1. Sc4Ru3Pd (I4/mmm): HSE density of states N(E) averaged over approximately E<sub>F</sub> ± 0.4 eV 0.361 states/eV per atom
2. Mo<sub>2</sub>Ni<sub>3</sub>Au<sub>3</sub> intermetallic (Pmmn): GGA-PBEsol density of states N(E) averaged over approximately E<sub>F</sub> ± 0.4 eV 1.098 states/eV per atom
3. orthorhombic MnCoSi (Pnma), under biaxial strain of +3% in the (001) plane, other dimensions fixed: AM05 density of states N(E) averaged over approximately E<sub>F</sub> ± 0.4 eV 0.663 states/eV per atom, electron spin polarization in an energy window around E<sub>F</sub> -27.77 %, largest local magnetic moment (spin contribution) 2.949 μ_B [measured: unstrained MnCoSi (TiNiSi type, Pnma): ordered moment 2.6 μB (for Mn)]
4. NbW2S8 (P-3m1): r2SCAN+D3(BJ) density of states N(E) averaged over approximately E<sub>F</sub> ± 0.4 eV 0.335 states/eV per atom
5. Mg<sub>6</sub>Zr<sub>3</sub>Sc<sub>5</sub> intermetallic (Amm2), Amm2 site ordering, fraction of unlike pairs = 25%: r²SCAN density of states N(E) averaged over approximately E<sub>F</sub> ± 0.4 eV 0.804 states/eV per atom, total energy minus that of the Amm2 configuration in which 62% of pairs are unlike 3.947 meV/atom
6. MgAg<sub>2</sub>GeSe<sub>4</sub> (Ama2): r²SCAN density of states N(E) averaged over approximately E<sub>F</sub> ± 0.4 eV 0.386 states/eV per atom, relative energy E<sub>rel</sub> (reference: I-42m ordering) 105.0 meV/atom
7. Na2LiSbS4 (I-4), I-4 order with 33% unlike pairs: r²SCAN density of states N(E) averaged over approximately E<sub>F</sub> ± 0.4 eV 0.593 states/eV per atom
8. Pd<sub>3</sub>Ni<sub>13</sub> intermetallic (P-6m2), at 10 GPa: HSE density of states N(E) averaged over approximately E<sub>F</sub> ± 0.4 eV 0.390 states/eV per atom, electron spin polarization in an energy window around E<sub>F</sub> -49.80 %, largest local magnetic moment (spin contribution) 1.091 μ_B
9. La<sub>12</sub>NiAuIn<sub>4</sub> intermetallic (P-62m): r2SCAN+rVV10 density of states N(E) averaged over approximately E<sub>F</sub> ± 0.4 eV 1.071 states/eV per atom
10. titanium tantalum selenide (Ti<sub>3</sub>TaSe<sub>8</sub>) (P-3m1), at the lattice parameters of Hf<sub>3</sub>TaSe<sub>8</sub>: MS-B86bl density of states N(E) averaged over approximately E<sub>F</sub> ± 0.4 eV 0.435 states/eV per atom
11. Pb<sub>2</sub>SbTe<sub>2</sub>Se (Pm): rVV10 density of states N(E) averaged over approximately E<sub>F</sub> ± 0.4 eV 0.350 states/eV per atom
12. Pt<sub>4</sub>NiAg intermetallic (P4/mmm), NM calculation: AM05 density of states N(E) averaged over approximately E<sub>F</sub> ± 0.4 eV 1.342 states/eV per atom
13. PdRu<sub>6</sub>Sn<sub>4</sub> intermetallic (P3m1), at 3 GPa: LDA density of states N(E) averaged over approximately E<sub>F</sub> ± 0.4 eV 0.999 states/eV per atom, largest local magnetic moment (spin contribution) 0.000 μ_B, electron spin polarization in an energy window around E<sub>F</sub> -1.57 %
14. HfTi3Se8 (C2/m), at 1 GPa: GGA-PBEsol density of states N(E) averaged over approximately E<sub>F</sub> ± 0.4 eV 0.303 states/eV per atom
15. ordered Cr<sub>2</sub>FeAl<sub>0.5</sub>Ga<sub>0.5</sub> (Pmmn), -2% biaxial strain parallel to (010): MS-PBEl density of states N(E) averaged over approximately E<sub>F</sub> ± 0.4 eV 0.691 states/eV per atom
16. ordered Hf<sub>2</sub>Te<sub>0.5</sub>S<sub>0.5</sub> (P-6m2), P-6m2 site ordering, fraction of unlike pairs = 0%: r2SCAN+SOC density of states N(E) averaged over approximately E<sub>F</sub> ± 0.4 eV 0.393 states/eV per atom
17. V10CuAu (C2/m), +4.5% shear strain between [010] and [100]: mBEEF density of states N(E) averaged over approximately E<sub>F</sub> ± 0.4 eV 1.044 states/eV per atom
18. CrPt<sub>9</sub>Au<sub>2</sub> intermetallic (P4/mmm), at the lattice parameters of CrPt<sub>9</sub>Cu<sub>2</sub>: GGA-PBEsol (remark: doubtful) density of states N(E) averaged over approximately E<sub>F</sub> ± 0.4 eV 1.062 states/eV per atom, largest local magnetic moment (spin contribution) 2.080 μ_B
19. Sc<sub>6</sub>AsP<sub>2</sub>Sb<sub>3</sub> (C2/m): OFR2 density of states N(E) averaged over approximately E<sub>F</sub> ± 0.4 eV 0.217 states/eV per atom
20. tantalum tin selenide (TaSn<sub>3</sub>Se<sub>8</sub>) (P2/m): r2SCAN+rVV10 density of states N(E) averaged over approximately E<sub>F</sub> ± 0.4 eV 0.193 states/eV per atom
21. SrCo2GeP (Fmm2), I4mm order: r²SCAN density of states N(E) averaged over approximately E<sub>F</sub> ± 0.4 eV 0.547 states/eV per atom
22. Sc8BiSbTe6 (Fmm2), +1% uniaxial strain along [010]: HSE density of states N(E) averaged over approximately E<sub>F</sub> ± 0.4 eV 0.454 states/eV per atom
23. Ti<sub>2</sub>MoRh intermetallic (Fm-3m): vdW-DF3-opt1 density of states N(E) averaged over approximately E<sub>F</sub> ± 0.4 eV 0.786 states/eV per atom
24. cobalt copper oxide (CoCuO<sub>4</sub>) (I4<sub>1</sub>md): HSE density of states N(E) averaged over approximately E<sub>F</sub> ± 0.4 eV 0.076 states/eV per atom, electron spin polarization in an energy window around E<sub>F</sub> 48.88 %, largest local magnetic moment (spin contribution) 0.940 μ_B